First-principles data

CdZn$_{3}$O$_{4}$ (space group P3m1, trigonal) by PET-OMat-S (machine-learned potential) -> atomic volume 13 Å^3/atom
Co$_{3}$PtTe$_{4}$ (space group P2/m, monoclinic) by MACE-MPA-0 (machine-learned potential) -> atomic volume 19 Å^3/atom
Cs$_{4}$MnAs$_{2}$Cl$_{12}$ (space group R$\bar{3}$m, rhombohedral), +0.75% [1$\bar{1}$00] uniaxial strain by PBEsol -> maximum local spin moment 4.202 Bohr magnetons, total energy per atom referenced to zero strain 0.125 meV atom⁻¹, σ (uniaxial, tension positive) 0.173 GPa
MoGeSi (space group I4mm, tetragonal) by LAK (remark: doubtful: it includes the strain energy of another functional's geometry) -> formation enthalpy -0.2 eV per atom
NiCrS2Br2, sheet by optB86b-vdW -> mean density of states in a window of roughly ±0.2 eV centred on E$_{F}$ 0.438 states/eV per atom, maximum local spin moment 2.783 Bohr magnetons
ScNiAl (space group Amm2, orthorhombic) by PBE -> lattice parameter a 8.188 angstrom, cell length b 5.187 angstrom, lattice parameter c 8.828 angstrom
TaNbAsP (space group Pmm2, orthorhombic), biaxially strained by +1.5% in the (001) plane, cell otherwise fixed by r2SCAN -> total energy per atom referenced to zero strain 10.57 meV atom⁻¹, mean in-plane stress σ$_{∥}$ (positive = tensile) 6.767 GPa
Hf$_{2}$W$_{2}$AlC$_{3}$ (space group P$\bar{3}$m1, trigonal), (0001)-plane biaxial strain: +1.5% by r2SCAN -> relative change in the (0001) interplanar spacing -1.002 %